DFT results

| Crystal | System | Theory | Remark | Bond strength (BDE, 0 K) [eV] |
|---|---|---|---|---|
| bond scission in a free Fe(CO)4(PH3) molecule to form Fe(CO)4 and PH3 | - | r2SCAN-D4//ωB97X-D3(BJ) | not checked against measurements; the double hybrid and the other functionals disagree; a ground state's spin is unsure | 1.53 |
| the gas-phase dissociation MoCl5(NH2) → MoCl5 + NH2 | - | r2SCAN-D4//ωB97X-D3(BJ) | not checked against measurements | 1.56 |
| gas-phase dissociation Co(CO)2(NO)(CNMe) → Co(CO)2(CNMe) + NO | CNMe: methyl isocyanide | ωB97M-V//ωB97X-D3(BJ) | not checked against measurements; spin-contaminated | 1.64 |
| gas-phase dissociation Ga(acac)2 → Ga(acac) + acac | acac: acetylacetonato | B2GP-PLYP-D3(BJ)//ωB97X-D3(BJ) | not checked against measurements | 2.07 |
| the gas-phase dissociation Ir(C5Me5)(CO) → Ir(C5Me5) + CO | - | r2SCAN-D4//ωB97X-D3(BJ) | not checked against measurements; a ground state's spin is unsure | 3.25 |
| GeHFCl → GeHF + Cl (gas phase) | - | ωB97M-V//ωB97X-D3(BJ) | not checked against measurements | 2.51 |
| Ru(O)H → RuH + O (gas phase) | - | PBE0-D3(BJ)//ωB97X-D3(BJ) | not checked against measurements | 4.79 |
| gas-phase dissociation WPhCl5 → WCl5 + Ph | - | PBE0-D3(BJ)//ωB97X-D3(BJ) | not checked against measurements | 1.45 |
| homolytic Sr–allyl bond cleavage in gas-phase Sr(allyl) | - | ωB97M-V//ωB97X-D3(BJ) | not checked against measurements | 1.45 |
| gas-phase dissociation Ga(acac)3 → Ga(acac)2 + acac | acac: acetylacetonato | ωB97M-V//ωB97X-D3(BJ) | not checked against measurements | 4.26 |
| gas-phase dissociation VCp → V + Cp | - | CCSD(T)//ωB97X-D3(BJ) | not checked against measurements; a ground state's spin is unsure | 3.72 |
| bond scission in a free PH2(OH) molecule to form PH2 and OH | - | CCSD(T)//ωB97X-D3(BJ) | not checked against measurements | 3.75 |